With LAK ΔSCF on r2SCAN geometries, we obtain for an O atom (neighbours Ga at 2.01 Å (which has 4 O), Ga at 2.01 Å (4 O), Zn at 2.06 Å (4 O), Zn at 2.14 Å (4 O); 2.21 Å from the defect) at an O vacancy (charge +2; the missing O was bonded to 1 In, 1 Ga and 2 Zn; nearest metals Zn at 2.1 Å, Zn at 2.2 Å, In at 2.4 Å, Ga at 2.5 Å and In at 3.0 Å) in non-crystalline In–Ga–Zn oxide with [In]:[Ga]:[Zn] = 2:1:3 (remark: not checked against measurements; a learned potential made the glass; without the cell's charged background, about 0.2 eV higher per unit of positive charge) an O 1s BE shift vs. mean O BE of the defect-free film of 1.22 eV.
Calculations on the gas-phase reaction SiF2(CH3)2 → SiF2CH2 + CH4 with transition-state theory on r2SCAN-D4//PBE0-D3(BJ) with Lindemann falloff (remark: the same calculation in ωB97M-V missed its lab check on main-group rates) yield a log10 of the rate coefficient in s⁻¹ at 300 °C with N₂ as bath gas at 100 Pa of -19.9.